We ran r2SCAN+rVV10 on a free-standing (100) film of 6 cation layers cut from polar orthorhombic (Pca21) Hf0.5Zr0.5O2 (polar axis c, Hf and Zr in alternate planes, 1×2 cell, bare, doped with 1 Be for Hf and 1 O vacancy per 51 Å² cell, dopants in the middle layers) (remark: not checked against measurements; the doped film is only metastable) and found that its mean effective coordination number of Be is 3.7, its mean bond length of Be is 1.659 Å, its mean Bader charge of Be is 1.74 e, its shortest distance from Be to O vacancy is 4.73 Å and its mean change in the bond vectors far from the dopants is 0.13 Å.